compound, symmetry, case, functional, remark, result
amorphous SiO2 with 4.1 OH per nm², -, "reaction O-H* + HfI4 → O-HfI3* + HI at a full inhibitor layer of butylphosphonic acid (bound by BuPO3H2 + OH* → PC4H10O3* + H2O; 3.4 per nm²), 1.45 nm² cell, gas at 10 Pa", transition-state theory on HSE06-D3(BJ)//r2SCAN+rVV10, not checked against measurements; an unconfirmed saddle; one patch of a glass that a learned potential made; the slab has a lower form; with estimated vibrations, log10 of the rate constant of the reaction from the adsorbed state in s⁻¹ (250 °C) -13.3
gas-phase dissociative ionization e⁻ + AsHMe → AsMe⁺ + H + 2 e⁻, -, -, B2GP-PLYP-D3(BJ)//ωB97X-D3(BJ), not checked against measurements, thermochemical threshold energy at 0 K 11.35 eV
ordered Hf₀.₅Zr₀.₅O₂, Pc, "F_{O}–Hᵢ center, polar orthorhombic phase, Hf and Zr in alternate (001) planes, charge -1, spin 1/2, on the O site with 1 Hf and 2 Zr at a mean 2.11 Å, about C1 symmetry, nucleus: H with 2 Zr at 2.04 to 2.16 Å, 1 Hf at 2.05 Å, 1 F at 2.10 Å and 3 O at 2.24 to 2.32 Å, part of the defect, 2.16 Å from the atom with the most spin", hybrid DFT (HSE06), this charge is never the stable one, isotropic ¹H hyperfine coupling a -19.4 MHz; axial ¹H hyperfine coupling b (A∥ = a + 2b) -5.01 MHz; net spin on the atom (in its Voronoi cell) 0.070 electrons; net s spin on the atom (in its PAW sphere) -0.005 electrons; net p spin on the atom (in its PAW sphere) 0.001 electrons
EtNH2 adsorbed on bare Ru(0001), -, 0.99 intact molecules per nm², r2SCAN+rVV10, this method missed its lab check, adsorption energy (negative if bound) -1.58 eV
amorphous In-Zn oxide (In:Zn = 1:5), -, "O atom (bonded to 3 In and 1 Zn; 3.58 Å from the defect) at interstitial H (charge -1; as H on metal; nearest metals Zn at 1.7 Å, Zn at 1.9 Å, In at 2.5 Å, Zn at 2.6 Å and Zn at 2.7 Å)", DFT (r2SCAN), "not checked against measurements; a learned potential made the glass; usually not the lowest form at this charge; without the cell's charged background, about 0.2 eV higher per unit of positive charge; with the core hole its sign may differ", initial-state O 1s binding-energy shift (relative to its element's mean in the defect-free film) 0.06 eV; initial-state O 1s binding-energy shift (relative to the same atom without the defect) 0.07 eV
neutral C atom interacting with a neutral Ni atom in vacuum, -, "lowest state identified, atoms colliding head-on, vs. initial relative kinetic energy", scalar-relativistic Hartree-Fock, not checked against measurements, distance of closest approach (at 10 eV) 1.161 Å; distance of closest approach (at 30 eV) 0.913 Å; distance of closest approach (at 100 eV) 0.695 Å; distance of closest approach (at 300 eV) 0.525 Å; distance of closest approach (at 1000 eV) 0.3421 Å; distance of closest approach (at 3000 eV) 0.2119 Å
"hydroxylated m-HfO₂(-111) (2.3 terminal OH nm⁻², 2.3 bridging OH nm⁻²)", -, "reaction O-H* + AlEt3 → O-AlEt2* + C2H6 (first ligand exchange), A = 1.31 nm² per surface cell", HSE06-D3(BJ)//r2SCAN+rVV10, r2SCAN+rVV10 missed its lab check on barriers; other bonds change too, activation barrier (from the adsorbed state) 0.51 eV; transition-state energy (relative to the separated reactants) -1.76 eV; reverse barrier (from the adsorbed products) 0.91 eV
O₂_Se in free-standing monolayer 1T-ZrSe₂, -, -, hybrid DFT (HSE06), "depends on the cell's size; the same atoms are lower as another defect; a lower bound, as the guest's own compounds aren't counted; not checked against measurements", "formation energy when neutral (Zr-rich, with O from O2 gas) -6.39 eV; formation energy when neutral (Se-rich, with O from O2 gas) -4.04 eV"
surface reaction SiHI_ads → SiH_ads + I_ads on single-crystal Cu(111), -, -, RPBE//rev-vdW-DF2, -, activation barrier from the adsorbed reactant 0.23 eV
vapor-phase conversion of Al(CH₃)₃ and OH into Al(CH₂)(CH₃)₂ and H₂O by an abstraction mechanism, -, -, CCSD(T)//ωB97X-D3(BJ), -, reaction enthalpy at 298 K -86.7 kJ/mol
gaseous TaI2⁻, -, "triplet, anion of: tantalum diiodide", B2GP-PLYP-D3(BJ)//ωB97X-D3(BJ), a ground state's spin is unsure, electronic energy of the quintet relative to the triplet 0.29 eV
in-plane diffusion of Ge in the Σ = 7 (321)[-111] symmetric tilt grain boundary of Au (fcc), -, -, RPBE, the same calculation in r2SCAN missed its lab check, migration barrier of the pair of substitutional Ge and a vacancy on Au sites (along [-111]) 0.41 eV; migration barrier of the pair of substitutional Ge and a vacancy on Au sites (along [1-45]) 0.41 eV